DFT results

interstitial H in amorphous In-Sn oxide (In:Sn = 9:1), mean over sites by HSE06 (remark: a learned potential made the glass; not checked against measurements; some of its traps are shallow in r2SCAN, and may ionise in a larger cell) => energy as a hydroxyl beside two trapped electrons less that as a hydride (charge -1) -0.24 eV
interstitial H in amorphous In-Al oxide (In:Al = 2:1), mean over sites by HISS (remark: a learned potential made the glass; not checked against measurements; some of its traps are shallow in r2SCAN, and may ionise in a larger cell) => energy as a hydroxyl beside two trapped electrons less that as a hydride (charge -1) -0.29 eV
hydrogen interstitial defect in a-In-Ti-O, In/Ti = 5/1, average over sites by HSE06 (remark: a learned potential made the glass; not checked against measurements; some of its traps are shallow in r2SCAN, and may ionise in a larger cell) => energy as a hydroxyl beside two trapped electrons less that as a hydride (charge -1) -0.64 eV
hydrogen interstitial defect in amorphous In-Si-Zn oxide of metal composition In:Si:Zn = 3:1:2, average over sites by HISS (remark: a learned potential made the glass; not checked against measurements; some of its traps are shallow in r2SCAN, and may ionise in a larger cell) => energy as a hydroxyl beside two trapped electrons less that as a hydride (charge -1) -0.36 eV
interstitial H in amorphous In-Mg oxide (In:Mg = 5:1), mean over sites by HISS (remark: a learned potential made the glass; not checked against measurements; some of its traps are shallow in r2SCAN, and may ionise in a larger cell) => energy as a hydroxyl beside two trapped electrons less that as a hydride (charge -1) -0.24 eV